4H-SiC, silicon divacancy (VSi–VSi), on the quasi-cubic site of Si and the quasi-cubic site of Si, net spin 3 μB at charge -1 and 4 μB at charge -2 | HISS (remark: the same atoms are lower as another defect; the spin is unsure; the pair isn't bound at some charges) | mass-weighted structural difference ΔQ = (Σ m_i ΔR_i²)^½ between charge states -1 and -2: 3.59 amu^½ Å | peak atomic displacement for the -1/-2 charge-state pair: 0.49 Å
gaseous Ga2(C5H10N)2H4 in the saturated vapor over solid Ga2(C5H10N)2H4 (C5H10N has SMILES C1CC[N-]CC1), molecular crystal, space group P21/c, 2 formula units per primitive cell | r2SCAN+rVV10//rev-vdW-DF2 (remark: the same calculation in rev-vdW-DF2 missed its lab check on differences between like compounds; melting and decomposition are ignored) | gas-phase mole fraction at the 1 Torr saturation temperature: 1
HfO2, lattice Hf atom given an initial recoil energy, monoclinic baddeleyite structure, axes a < b < c, β = 99°, bonded to 7 O, 192-atom cell at 0 K, kicked along [1 0.27 -0.19], 39° from pointing at a bonded neighbour, on a line that passes 0.9 Å from the O atom 4.3 Å ahead, one trajectory after a recoil of 11.9 eV | r2SCAN (remark: not checked against measurements; may be off, as a trajectory didn't conserve energy well) | trajectory's peak potential energy above that of the defect-free crystal: 9.62 eV
Y-doped rutile TiO2 with 2 Y replacing Ti and 1 O vacancy per 8 formula units, lowest arrangement found, (101) film clamped to the lattice of IrO2, space group P1 | HSE06 on r2SCAN+rVV10 geometries (remark: not checked against measurements; the rutile cell is partly reconstructed) | computed energy band gap: 4.24 eV
B2H6 adsorbed on bare Rh(111), coverage 1.01 per nm², reacted: split into B2H5 (on Rh) and H (on Rh), 2 B-H bonds opened | rev-vdW-DF2 | shortest B(adsorbate)-Rh(surface) bond length: 2.15 Å
clean (110) surface of molybdenum, tricarbonyl(cycloheptatriene)molybdenum adsorbed on a full inhibitor layer of acetylacetone (enol) (bound by Hacac → C5H7O2* + ½ H2; 3.3 per nm²), 1.54 nm² cell | transition-state theory on rev-vdW-DF2//r2SCAN+rVV10 (remark: not checked against measurements; with estimated vibrations) | log10 k_des (k_des in s⁻¹) for desorption of the intact molecule at 150 °C: 12.4
cubic Y2O3, N substitutional on O complexed with a vacancy on the Y sublattice (NO–VY), in its lowest form at each charge | r2SCAN (remark: the supercell may bias an open shell's anisotropy; not checked against measurements) | lowest principal elastic dipole moment at charge +1 and E_F = E_v (positive sign: defect expands the lattice): -5.8 eV | intermediate principal value of the force dipole tensor (elastic dipole, positive for dilation of the crystal) in the +1 charge state, E_F at the valence band top: 2.2 eV | largest principal value of the elastic dipole tensor in charge state +1 with the Fermi level at the VBM (positive for lattice expansion): 2.9 eV
the aqueous equilibrium [Mn(H2O)6]²⁺ + HPO4²⁻ ⇌ [Mn(HPO4)(H2O)5] + H2O, ligand, in any protonation state: phosphate | PBE0-D3(BJ)/SMD//B3LYP-D4 with 12 explicit outer waters (remark: the same calculation in ωB97M-V/SMD missed its lab check; the method's mean absolute error on like measurements is 2.2 log units) | log10 of the stability constant at 25 °C: 4.3
a-InZnO (In:Zn = 1:5), O atom (neighbours In at 2.11 Å (which has 4 O), Zn at 2.12 Å (5 O), In at 2.16 Å (6 O), Zn at 2.19 Å (4 O); 2.54 Å from the defect) at an O vacancy (charge +1; the missing O was bonded to 3 In; nearest metals In at 1.9 Å, In at 2.2 Å, In at 2.9 Å, Zn at 3.1 Å and Zn at 3.2 Å) | LAK on r2SCAN geometries (remark: a learned potential made the glass; it may ionize in a larger cell; this form is never the stable one in HSE06) | site-projected s spin magnetisation (PAW sphere): 0.006 electrons | α minus β p-electron population in the atom's PAW sphere: 0.065 electrons
amorphous multicomponent oxide with In, Ga and Zn cations in a mole ratio of 3:1:1, O atom (neighbours In at 2.07 Å (which has 5 O), In at 2.10 Å (5 O), In at 2.24 Å (6 O), In at 2.33 Å (6 O)), defect-free, quenched sample 1, 1 eV broadening, energy scale calibrated to ZnO's measured peak | LAK with a full core hole on r2SCAN geometries (remark: such values missed their lab check; a learned potential made the glass) | oxygen K-edge XAS onset (0.25 Mb cross-section threshold): 531.57 eV | normalized first moment of the O K-edge XAS spectrum over 528–548 eV: 538.41 eV | O K-edge XAS peak position (1st of 2 peaks): 533.4 eV | O K-edge photoabsorption peak location (no. 2 of 2): 537.9 eV
La-doped tetragonal (P42/nmc) HfO2 with La on 6.25% of cation sites and compensating vacancies on 1.56% of O sites, clamped to the polar phase's (111) plane at -1% biaxial strain, in its own lowest orientation, one quasi-random Hf30La2O63 cell | r2SCAN+rVV10 (remark: the tetragonal cell is distorted, and is tetragonal only on average) | ⟨Z*⟩ of La: 4.22 e | ⟨Z*⟩ of Hf: 5.22 e | ⟨Z*⟩ of O: -2.62 e
CaF2-type CoSi2, Cu substitutional on Co (CuCo) | RPBE (remark: not checked against measurements) | defect relaxation volume: 3.7 Å³ | slope of the defect formation energy versus biaxial strain in the (001) plane (tensile positive): -29 meV/% | strain coefficient of the formation energy for uniaxial stress along [100], tension positive: -9 meV/%